CuInSnS4 [Imma] was studied in r²SCAN, where its net magnetization equals 0.00 Bohr magnetons per atom.
Within r²SCAN, Al4CO4 [Cmc21] is found to have a ρ_calc of 2.74 g/cm³, an energy above the convex hull of competing phases of -2 meV per atom and an E_coh of 6.21 eV per atom.
Within RPBE, MgCdGe2As4(100) [I-4] is found to have a ΔE_H (RPBE) of 0.20 eV.
InHf3N2 [P63/mmc] was studied in GGA-PBEsol, where its B_0 equals 185 GPa.
LaWN3 [R3c] was studied in r2SCAN with spin-orbit coupling, where its r2SCAN spin splitting at the valence band maximum equals 0.000 meV, its r2SCAN k-linear spin-splitting coefficient at the VBM equals 0.05 eV Å, its Rashba character of the spin texture around the valence band maximum in r²SCAN equals 0.00 %, its CBM spin splitting (r2SCAN) equals 214 meV and its valence-band-edge valley splitting calculated with r²SCAN equals 0.000 meV.
Within r2SCAN+U, the (100) surface of perovskite MnVO3 [Pnma] (remark: with the H2O split) is found to have a H2O adsorption energy at a metal or metalloid cation site of -1.46 eV.
DyH2I [R-3m] was studied in HSE (remark: 4f levels left out), where its theoretical min. direct gap equals 2.68 eV and its theoretical fundamental gap including spin–orbit effects equals 2.24 eV.
Within HSE, TlCuTe2 [I-42d] is found to have a theoretical min. direct gap of 0.09 eV, a ρ_calc of 6.91 g/cm³ and an energy above the convex hull of competing phases of -15 meV per atom.
When LaCl3 (P63/m) is measured, the density is 3.84 g/cm³ (anhydrous, given as relative density) and the cohesive energy is 4.84 eV per atom (heats of formation). Within r²SCAN, hexagonal LaCl3 [P63/m] is found to have a ρ_calc of 3.77 g/cm³ and an E_coh of 4.75 eV per atom.
IrB2 [C2/m] was studied in r²SCAN, where its ρ_calc equals 12.62 g/cm³, its E_coh equals 6.55 eV per atom and its DOS at the Fermi level equals 0.362 per eV per atom.
Within r²SCAN, TiPt8(411) [I4/mmm] is found to have a work function Φ of 5.29 eV.
Within HSE, Hf3SnO8 [P-1] is found to have a theoretical min. direct gap of 4.99 eV.
Within r²SCAN, Lu15Bi16ZrO48 [R3] is found to have an atomic volume of 15.2 Å^3/atom.
Pb2TeCl2 [Pnma] was studied in HSE, where its theoretical band gap E_g equals 2.00 eV.
Ca3Pd4Ge4 [Immm] was studied in GGA-PBEsol, where its net magnetization equals 0.00 Bohr magnetons per atom.
Within DFT-LDA, Lu2Ge2O7 [C2/m] is found to have a B_0 of 145 GPa.
Pt3Te8 [R-3] was studied in r2SCAN+rVV10 (remark: with most of the surface rearranged), where its particle elongation (Gibbs–Wulff construction) equals 1.17, its degree of flatness of the equilibrium particle shape equals 1, its Wulff area ratio A_{hkl}/A_total for the dominant form equals 37 %, its surface energy weighted by Wulff facet area fractions equals 0.50 J m-2, its E_f of a 5 nm nanoparticle equals -0.167 eV per atom and its ECS sphericity equals 0.95.
Y6WO12 [R-3] was studied in an optimally tuned hybrid with spin-orbit coupling, where its theoretical band gap E_g equals 5.05 eV.
Within r²SCAN, BiHgO3(10-17) [R-3c] is found to have a surface energy γ of 0.37 J m-2.
Sc4HfN5(010) [Immm] was studied in GGA-PBEsol, where its surface energy γ equals 1.45 J m-2.
Within r²SCAN, Sr22Nb10O47 [P1] is found to have an atomic volume of 14.9 Å^3/atom.
NbPd6Al(112) [P4/mmm] (slab: large) was studied in RPBE, where its ΔE_H (RPBE) equals -0.36 eV, its ΔE_S (RPBE) equals -1.822 eV and its RPBE adsorption energy difference E_ads(H) − E_ads(S) equals 1.46 eV.
WMo8(631) [I4/mmm] was studied in r²SCAN, where its work function Φ equals 4.04 eV.
Within derived from a search for surface states (r2SCAN), cubic LaAlO3 [Pm-3m] (remark: may differ on a face or cut of like energy; the crystal distorts in a learned potential) is found to have a surface-to-bulk band gap ratio (semilocal DFT) of 95 %.
Within r²SCAN, the (10-11) surface of HfNi6Si4 [P-6m2] (no spin) is found to have a surface energy γ of 2.07 J m-2.
Bromine at an interstitial site (Br_{i}) in γ-TeO2 [P212121] was studied in the study of a defect (r2SCAN, against HSE06's band edges), where its defect formation energy E_f (E_F at midgap, most favorable chemical potentials) equals 2.84 eV and its interstitial E_f at E_F = E_g/2 (elemental chemical potential) equals 1.76 eV.
Within r²SCAN, Li4As2O7 [P-1] is found to have a self-trapped hole (STH) level above E_v of 2.75 eV and a STH binding energy of 1.022 eV.
Within r2SCAN, against HSE06's band edges, carbon at an interstitial site (C_{i}) in Sr3MoO6 [R-3] is found to have a donor ionisation energy (E_C − E_D) of 0.70 eV and an energy separation between the deepest defect level and the nearest band edge of 1.70 eV.
Na2Pt2Ge [P-3m1] was studied in optB86b-vdW, where its ρ_calc equals 8.50 g/cm³, its energy above the convex hull of competing phases equals 154 meV per atom and its DOS at the Fermi level equals 0.34 per eV per atom.
HfRe2(10-13) [P63/mmc] was studied in r²SCAN, where its surface energy γ equals 3.09 J m-2.
Within r²SCAN, sulfur at an interstitial site (S_{i}) in Hf3AlC2 MAX phase is found to have an E_bind (single S interstitial) of 0.98 eV, a relaxation volume Ω_rel of an interstitial sulfur atom of 2.4 Å³ and a net cell magnetic moment change ΔM for one added S atom of 0.00 μB.
When SrTiO3 (Pm-3m) is measured, the bulk modulus is 177 GPa (cubic perovskite, 298 K). cubic perovskite SrTiO3 was studied in r2SCAN+rVV10, where its B_0 equals 173 GPa.